PET-MAD-S 1.6 (machine-learned potential) run on ZrCdMg2 (P4/mmm) finished: lowest optical phonon frequency at Γ (imaginary shown as negative) = 102.5 cm^-1
SOGGA run on Cs4MgCdPb2 (C2/m) finished: lowest optical phonon frequency at Γ (imaginary shown as negative) = 31.73 cm^-1
r2SCAN meta-GGA run on BeCd3S2Te2 (R3m) finished: lowest optical phonon frequency at Γ (imaginary shown as negative) = 23.75 cm^-1
DFT (PBEsol) run on RuNiAl2 (P4/mmm) finished: lowest optical phonon frequency at Γ (imaginary shown as negative) = 177.3 cm^-1
rigid-ion Morse (force field) run on SrLi2O2 (I41/amd) finished: lowest optical phonon frequency at Γ (imaginary shown as negative) = -134.8 cm^-1
PET-OMat-S (machine-learned potential) run on Ta9Cu (Cmmm) finished: lowest optical phonon frequency at Γ (imaginary shown as negative) = 20.02 cm^-1
DFT (PBEsol) run on CaMgAl4 (F-43m) finished: lowest optical phonon frequency at Γ (imaginary shown as negative) = 154.6 cm^-1
DFT (PBEsol) run on Hg2Zn2SeTe3 (P-4m2) finished: lowest optical phonon frequency at Γ (imaginary shown as negative) = 19.34 cm^-1, 589 nm reflectivity = 35.46 %, n at 589 nm = 3.438, optical constant k at λ = 589 nm = 1.269, n at 193 nm = 1.404, optical constant k at λ = 193 nm = 2.349